Within optB88-vdW//r2SCAN+rVV10, the reaction Ge-H* + PCl3 → Ge-Cl* + PHCl2 on Si0.5Ge0.5(100)-(2×1), with one H on each dimer atom (1.22 nm² cell) (remark: not checked against measurements; one random arrangement of the alloy) is found to have a reaction energy (from the separated reactants to the adsorbed products) of -0.82 eV, a reaction energy (from the separated reactants to the separated products) of -0.44 eV and a desorption energy of the gaseous product of 0.37 eV.